Simulation summary

Calculations on a shorted Hf0.5Zr0.5O2-based FeCAP (Pca21 phase, (001) orientation) with Ir(001) electrodes (8-cation-plane slab with ordered cations, fcc Ir epitaxially strained to the slab, atomically abrupt contacts, no domain walls, zero of polarization at cubic fluorite) with PBEsol on r2SCAN+rVV10 geometries (remark: the same calculation in r2SCAN+rVV10 missed its lab check; the electrode is strained by up to 7.4%; an electrode reconstructed; includes any change in the interface's bonding) yield a change in electron barrier height on polarisation reversal (pointing away from the electrode minus towards it) of -0.78 eV.
Calculations on Mg on the Hf site neighboring Si on the Hf site in monoclinic HfO2 in P21/c, No. 14 (charge -1, spin 1/2, about C1 symmetry, nucleus: Hf with 7 O at 2.00 to 2.26 Å, 2.2 Å from the atom with the most spin) with hybrid DFT (HSE06) (remark: this charge is never the stable one; the isotropic part lacks core polarization) yield a smallest-magnitude principal value of the ¹⁷⁷Hf hyperfine tensor of -19.9 MHz, a hafnium-177 hyperfine interaction tensor eigenvalue with the middle absolute value of -21.0 MHz and a ¹⁷⁷Hf A-tensor eigenvalue of largest magnitude of -22.4 MHz.